AlTiNbO6 (Cmmm) | r2SCAN meta-GGA | shear modulus G: 124 GPa | Young's modulus of elasticity: 317 GPa
CsSrMnCrN₄ (Pbcm, #57) | r2SCAN meta-GGA | shear modulus G: 18 GPa | Young's modulus of elasticity: 49 GPa
CaTcSiO5 (C2/c) | r2SCAN meta-GGA | shear modulus G: 59 GPa | Young's modulus of elasticity: 153 GPa
Cs2AgI3 (Pnma) | r2SCAN+rVV10 | shear modulus G: 6 GPa | Young's modulus of elasticity: 15 GPa
TmV₁₇B₃₆ (P6/mmm, #191) | GGA-PBEsol | shear modulus G: 253 GPa | Young's modulus of elasticity: 589 GPa
germanium monoarsenide (R3̄, #148) | r2SCAN meta-GGA | shear modulus G: 10 GPa | Young's modulus of elasticity: 25 GPa
CaMn₃O₆ (P2₁/c, #14) | r2SCAN+U | shear modulus G: 71 GPa | Young's modulus of elasticity: 181 GPa
Ba₂Sc₄Os₂SnGe (P4/nmm, #129) | GGA-PBEsol | shear modulus G: 30 GPa | Young's modulus of elasticity: 76 GPa
Ba₃CuScZrO₇ (P4/nmm, #129) | r2SCAN meta-GGA | shear modulus G: 45 GPa | Young's modulus of elasticity: 120 GPa
LuCuSeS (P3m1, #156) | GGA-PBEsol | shear modulus G: 32 GPa | Young's modulus of elasticity: 86 GPa
Sc3ZrAs4 (Pm-3m) | r2SCAN meta-GGA | shear modulus G: 68 GPa | Young's modulus of elasticity: 167 GPa
NaGaGeSe₄ (I4̄, #82) | r2SCAN+rVV10 | shear modulus G: 12 GPa | Young's modulus of elasticity: 31 GPa
Zr2CN (P4/mmm) | r2SCAN meta-GGA | shear modulus G: 184 GPa | Young's modulus of elasticity: 443 GPa
Zn₁₄InGa₃O₂₀ (P2/m, #10) | GGA-PBEsol | shear modulus G: 47 GPa | Young's modulus of elasticity: 127 GPa
BaNbO₃ (Cmcm, #63) | r2SCAN+rVV10 | shear modulus G: 88 GPa | Young's modulus of elasticity: 227 GPa
Sc₂Zr₁₇Cu₆Ga₃Si₂₅S₄ (Amm2, #38) | DFT-LDA | shear modulus G: 90 GPa | Young's modulus of elasticity: 220 GPa
RbKHf₄Sb₄ON (P2/m, #10) | r2SCAN meta-GGA | shear modulus G: 22 GPa | Young's modulus of elasticity: 58 GPa
Ni₂BeGe (Fm3̄m, #225) | r2SCAN meta-GGA | shear modulus G: 50 GPa | Young's modulus of elasticity: 138 GPa
MoSiO₅ (P4/n, #85) | r2SCAN+U | shear modulus G: 43 GPa | Young's modulus of elasticity: 94 GPa
W3B (Cmcm) | r2SCAN meta-GGA | shear modulus G: 139 GPa | Young's modulus of elasticity: 365 GPa
yttrium sesquiselenide (Pnma, #62) | r2SCAN+rVV10 | shear modulus G: 34 GPa | Young's modulus of elasticity: 89 GPa
TlO₂ (I4/mmm, #139) | r2SCAN meta-GGA | shear modulus G: 16 GPa | Young's modulus of elasticity: 46 GPa
Fe9Si12B3O40NH8 (Cm) | r2SCAN+U+rVV10 | shear modulus G: 14 GPa | Young's modulus of elasticity: 39 GPa
BaAcSiO3N (P21/c) | r2SCAN meta-GGA | shear modulus G: 54 GPa | Young's modulus of elasticity: 137 GPa
ThAgPO (C2/m, #12) | r2SCAN meta-GGA | shear modulus G: 50 GPa | Young's modulus of elasticity: 132 GPa
Na₈Au₂Te₅Cl₃₀ (P1̄, #2) | r2SCAN+rVV10 | shear modulus G: 6 GPa | Young's modulus of elasticity: 17 GPa
Sr₄La₃Ge₁₃ (Cmcm, #63) | r2SCAN meta-GGA | shear modulus G: 25 GPa | Young's modulus of elasticity: 65 GPa
CsRbSc4Hf4N10 (P2/m) | r2SCAN meta-GGA | shear modulus G: 99 GPa | Young's modulus of elasticity: 246 GPa
Y₃Ni₂RhSb₃ (I4̄m2, #119) | r2SCAN meta-GGA | shear modulus G: 51 GPa | Young's modulus of elasticity: 130 GPa
Na₆Ag₄Mg₅Si₅O₂₀ (I4̄, #82) | r2SCAN+rVV10 | shear modulus G: 34 GPa | Young's modulus of elasticity: 90 GPa
La₁₁AgAl₆B₆₀ (P4/mmm, #123) | r2SCAN meta-GGA | shear modulus G: 120 GPa | Young's modulus of elasticity: 288 GPa
BaYPd₂ (Pmmn, #59) | r2SCAN meta-GGA | shear modulus G: 16 GPa | Young's modulus of elasticity: 41 GPa